Simulation summary

Q: What does r²SCAN+rVV10 give for Mg4In3Bi2 (P-1)?
A: The spectral width of the hyperbolic regime is 0.00 eV and the average interband ε₂ between 800 and 2500 nm is 79.

Q: What does r2SCAN meta-GGA give for TiNbAs (Pnma)?
A: The DOS at the Fermi level is 0.49 per eV per atom.

Q: What does r²SCAN+rVV10 give for K2NaP (P63/mmc)?
A: The first-neighbor distance r(Na–P) is 2.99 Å and the nearest-neighbour K–K distance is 3.37 Å.

Q: What does r2SCAN meta-GGA give for cubic perovskite EuPdH3?
A: The occupation n_5d per Eu atom is 1.5, the centroid of the occupied Eu 5d PDOS (E_F = 0) is -4.41 eV, the occupation n_4f per Eu atom is 6.9, the centroid of the occupied Eu 4f PDOS (E_F = 0) is -0.27 eV, the occupation n_4d per Pd atom is 9.2 and the centroid of the occupied Pd 4d PDOS (E_F = 0) is -3.90 eV.

Q: What does r2SCAN meta-GGA give for W5Mo (Cmmm)?
A: The absorption cross section per particle volume (C_abs/V) for a small sphere immersed in water, 400 to 700 nm is 10 μm²/μm³ and the absorption cross section per particle volume (C_abs/V) for a small sphere immersed in water, 700 to 1350 nm is 5.5 μm²/μm³.

Q: What does r2SCAN meta-GGA give for IrPtZnAl (P4mm)?
A: The spectral width of the hyperbolic regime is 0.00 eV and the average interband ε₂ between 800 and 2500 nm is 33.

Task: estimate the r²SCAN+U+rVV10 result for Rb3KCr2Cl9 (P-3m1).
Answer: net magnetic moment μ 0.47 Bohr magnetons per atom

Task: estimate the r²SCAN+rVV10 result for C5H12AlN (P21/c).
Answer: modulus of rigidity (G) 5.6 GPa, Young's modulus (Y) 14.0 GPa, Poisson's ratio ν 0.26, ρ 1.16 g/cc, bulk modulus 9.2 GPa and universal anisotropy index A^U 1.6

Task: estimate the r2SCAN meta-GGA result for MgScZr2N4 (Imma).
Answer: compression modulus 215 GPa

Task: estimate the HSE06 hybrid DFT result for C10H14Cl2N8O3 (P-1).
Answer: calculated direct band gap 4.69 eV and calculated SOC-corrected band gap 4.67 eV

Task: estimate the r2SCAN meta-GGA result for Sr2Pt3ZnSi4 (P-4m2).
Answer: mean atomic volume 18.4 Å^3/atom

Task: estimate the r²SCAN+U result for EuSn3 (Pm-3m).
Answer: mean combined spin moment of each Eu atom and the polarization it induces 7.06 Bohr magnetons

Task: estimate the r2SCAN meta-GGA result for HfTaB2 (Amm2).
Answer: absorption cross section per particle volume (C_abs/V) for a small sphere immersed in water, 400 to 700 nm 14 μm²/μm³ and absorption cross section per particle volume (C_abs/V) for a small sphere immersed in water, 700 to 1350 nm 5.1 μm²/μm³

Q: What does r2SCAN meta-GGA give for Y5RuRh4 (P4/mmm)?
A: The spectral width of the hyperbolic regime is 0.00 eV and the average interband ε₂ between 800 and 2500 nm is 34.

Task: estimate the r²SCAN+U+rVV10 result for Cs2RbCr2Cl7 (I4/mmm).
Answer: average partial charge on cesium by Bader partitioning 0.86 e, average partial charge on rubidium by Bader partitioning 0.88 e, average partial charge on chromium by Bader partitioning 1.38 e and average partial charge on chlorine by Bader partitioning -0.77 e

Q: What does r2SCAN meta-GGA give for Li2CaPuO6 (R-3)?
A: The mean atomic volume is 12.7 Å^3/atom.

Q: What does r²SCAN+rVV10 give for Li2CeAcSe4 (P2/m)?
A: The on-site magnetic moment m_Ce is 1.01 Bohr magnetons.

Q: What does r2SCAN meta-GGA give for Zr2Pt2Au (P4/mbm)?
A: The L* value is 73, the a* is 3, the CIELAB b* is -2 and the metric chroma C*_ab is 4.

Task: estimate the r²SCAN+U+rVV10 result for NaMnBr2Cl (Cmcm).
Answer: first-neighbor distance r(Mn–Cl) 2.57 Å, first-neighbor distance r(Mn–Br) 2.69 Å and first-neighbor distance r(Na–Cl) 2.79 Å

Task: estimate the r2SCAN meta-GGA result for Ho3Si3O10F (P21/c) (remark: 4f levels left out).
Answer: energy above the ground-state hull 0.0 meV atom⁻¹ and ρ 6.08 g/cc

Task: estimate the r2SCAN meta-GGA result for YGaSi (Imma).
Answer: average interband ε₂ between 800 and 2500 nm 39

Task: estimate the r²SCAN shifted to the HSE06 gap result for BaCuTiSe3 (Cmcm).
Answer: calculated absorption edge offset above E_g 0.35 eV, direct absorption onset at α = 10 μm⁻¹ 2.12 eV, optical absorption coefficient for vertical transitions at a wavelength of 589 nm 9.0 per μm and ideal solar cell efficiency for a 0.5 μm thick absorber with direct absorption only 21.5 %

Task: estimate the r2SCAN meta-GGA result for La2Ni3Ga (P63/mmc).
Answer: spectral width of the hyperbolic regime 0.00 eV and average interband ε₂ between 800 and 2500 nm 44

Q: What does r²SCAN+rVV10 give for InCrS3 (Cmc21)?
A: The in-plane electron mass is 8.9 m₀, the DOS effective mass m_d* of the conduction band is 9.0 m₀, the conduction band effective density of states N_c at 300 K is 6.8e+20 cm⁻³, the energy of the next same-spin conduction band above the lowest conduction band is 0.17 eV, the effective mass (holes) is 0.80 m₀ and the m_h* (∥ layers) is 1.6 m₀.

Task: estimate the r2SCAN meta-GGA result for Zr2CAs (P63/mmc).
Answer: centroid of the occupied As 4p PDOS (E_F = 0) -2.92 eV

Task: estimate the r2SCAN meta-GGA result for La6IrPt2N (P21/c).
Answer: plasma frequency 1.60 eV, √⟨v_F²⟩ 1.81 ×10⁵ m/s, figure of merit ρ_0λ 38.2 ×10⁻¹⁶ Ω m², plasma frequency along the direction where it is lowest 1.45 eV, ħω_p (max) 1.79 eV and resistivity scaling figure of merit ρλ for the best axis 31.4 ×10⁻¹⁶ Ω m²

Q: What does r2SCAN meta-GGA give for Hf4CoSi (P4/mcc)?
A: The calculated SOC-corrected band gap is 0.00 eV.

Q: What does r2SCAN meta-GGA give for La2Al2GeS8 (Cmc21)?
A: The occupation n_4p per Ge atom is 2.1, the occupation n_3p per S atom is 4.7 and the occupied S 3p band centre relative to the VBM is -2.25 eV.

Task: estimate the r²SCAN+rVV10 result for La4AsP2S (Imma).
Answer: product of resistivity and electron mean free path along the least favourable axis 30.5 ×10⁻¹⁶ Ω m²

Q: What does r2SCAN meta-GGA give for MgCo6Ge6 (P6/mmm)?
A: The compression modulus is 176 GPa.

Task: estimate the r2SCAN meta-GGA result for Ba3TiTa4O15 (Pc).
Answer: average volume of barium atoms by Bader partitioning 22.3 Å³, average volume of titanium atoms by Bader partitioning 7.1 Å³, average volume of tantalum atoms by Bader partitioning 9.0 Å³ and average volume of oxygen atoms by Bader partitioning 13.7 Å³

Q: What does r2SCAN meta-GGA give for SrRh3As2 (C2/m)?
A: The average volume of strontium atoms by Bader partitioning is 16.6 Å³, the average volume of rhodium atoms by Bader partitioning is 17.8 Å³ and the average volume of arsenic atoms by Bader partitioning is 17.6 Å³.